Computed values

crystal  space group  theory  remark  highest zone-center phonon frequency [cm-1]
NiAgAl$_{3}$  Cm  PET-OMat-S (machine-learned potential)  without LO-TO splitting  352
SrCd$_{3}$Ga$_{2}$  P6/mmm  PET-OMat-S (machine-learned potential)  doubtful: it relaxed to a cell whose proportions differ from the given one's by over 8%; without LO-TO splitting  167
Fe$_{2}$Co$_{7}$  P$\bar{3}$1m  MACE-MPA-0 (machine-learned potential)  without LO-TO splitting  214
NaCaCoH$_{6}$  F$\bar{4}$3m  PBEsol  without LO-TO splitting  1876
Co5Ni6Al  Immm  MACE-MPA-0 (machine-learned potential)  without LO-TO splitting  311
CdZn3S3Se  Pmm2  PET-OMAD-S (machine-learned potential)  without LO-TO splitting  313
CuIn$_{3}$P$_{2}$Te$_{2}$  P$\bar{4}$m2  LDA  without LO-TO splitting  313
Ti3Ta2AlC2  P3m1  PBEsol  without LO-TO splitting  679